## Sb2Te3 [R-3m], Mg on Sb's site
a hydrogen-like model (on r2SCAN+rVV10's band mass) results
remark: a hydrogen-like estimate
defect's acceptor level, above the valence-band top: 0.00 eV
defect's deepest level, from the nearer band edge: 0.00 eV

## PmSe [Fm-3m, No. 225]
r²SCAN results
elongation of the equilibrium shape: 1
flatness of the equilibrium shape: 1
mean surface energy of the equilibrium shape: 0.50 J/m²
formation energy of a 5 nm particle: -1.984 eV per atom

## GdO2Sc [R-3m, No. 166], interstitial He atom
r²SCAN results
change of the cell's net moment with one He atom added: 0.00 μB

## Ag8Al8CaO32Zn15 [I-4, No. 82]
r2SCANh results
magnetic moment: 0.0 μB/atom

## LiI·H2O [Pmma, No. 51], scheme: MBD-FI, parts: layers
HSE06+TS (on r2SCAN+rVV10's structures) results
remark: unreliable with an alkali metal
exfoliation energy in HSE06+TS: 43.1 meV/Å²

## Mn2GaB2 [Cmmm]
r²SCAN results
elongation of the equilibrium shape: 1.35
flatness of the equilibrium shape: 1.045
share of the equilibrium shape on its main form of face: 40 %
mean surface energy of the equilibrium shape: 1.57 J/m²
formation energy of a 5 nm particle: -0.155 eV per atom

## Al5Co6Ta [Cmmm, No. 65]
r²SCAN results
mean energy of a set of vacancies: 1.53 eV

## F2Ra [Fm-3m, No. 225]
r²SCAN results
bulk modulus: 55 GPa

## filled skutterudite LaOs4Sb12
r2SCAN+rVV10 results
bulk modulus: 115 GPa

## CuGe3Sr [I4mm, No. 107]
r2SCAN+rVV10 results
density: 6.23 g/cm³
energy above competing phases: 28 meV/atom
cohesive energy: 4.01 eV/atom
states at Fermi level: 0.20 per eV per atom

## AgCCsO3 [Ibca, No. 73]
HSE06 results
computed band gap: 4.0 eV

## Hf3CuSi3 [C2/m]
r²SCAN results
density: 10.08 g/cm³
energy above competing phases: 8 meV/atom
cohesive energy: 6.08 eV/atom
states at Fermi level: 0.33 per eV per atom